Ta2SiC (P6_3/mmc) | revTPSS | mean density of states in a window of roughly ±0.2 eV centred on E_F 0.324 states/eV per atom
CsLi2BiBr6 (R-3) | DFT (PBEsol) | ε_s 9
Ni5Pb (R32), on the lattice of Pd5Pb | DFT (PBEsol) | mean distance to the closest neighbouring atom 2.605 Å | mean Ni-site bond distance (CN = 12) 2.815 Å
In3GaP4 (Pmm2) | DFT (LDA) (remark: doubtful: it includes the strain energy of another functional's geometry) | formation energy from the elements -0.2 eV atom⁻¹
Cu2Au (Immm) | AM05 | mean density of states in a window of roughly ±0.2 eV centred on E_F 0.280 states/eV per atom | average Fermi velocity 9.834 10⁵ m/s
copper(II) metasilicate (Pmma), +3% uniaxial strain parallel to [010] | rMS-RPBEl (remark: not the ground state) | net spin moment 0.2 μB per atom
SnBiO2Br (I4mm) | hybrid DFT (HSE06) | electron band mass 0.29 m0
LuAsTe (P4/nmm) | BEEF-vdW (remark: without LO-TO splitting) | highest Γ-point phonon frequency 154 cm⁻¹
La6FeRuBi2 (R3m) | DFT (r2SCAN) | volume per atom 31 Å^3/atom
Mg2GaBiO6 (R3) | SevenNet-l3i5 (machine-learned potential) | Hill-averaged shear modulus G_H 66.72 GPa | VRH-averaged elastic modulus E 173.3 GPa | elastic stiffness coefficient c11 245.2 GPa | elastic stiffness coefficient c12 105.7 GPa | elastic stiffness coefficient c13 88.86 GPa | elastic stiffness coefficient c33 233.7 GPa
BaScAl (I4/mmm) | DFT (r2SCAN) | softest optical mode frequency at q = 0 (negative if unstable) 71.59 cm⁻¹
RuCoNi2Si8 (P4/mmm) | hybrid DFT (HSE06) | mean density of states in a window of roughly ±0.4 eV centred on E_F 0.238 states/eV per atom | Hill-averaged shear modulus G_H 59.00 GPa | VRH-averaged elastic modulus E 160.3 GPa | elastic stiffness coefficient c11 219.8 GPa | elastic stiffness coefficient c12 177.7 GPa | elastic stiffness coefficient c13 165.3 GPa